Computed values

[r2SCAN+rVV10] La2Si2O7 in the amorphous state, one Ne atom, most stable site in a single supercell, center 2.91 Å from the nearest unperturbed host atom, shortest guest–host distance d(Ne–O) = 2.92 Å, static (remark: a learned potential made the glass; a structure isn't fully relaxed): QTAIM charge of Ne = -0.03 e, largest atomic displacement u_max (glass atoms only) = 0.03 Å, strain energy stored in the glass = 0.00 eV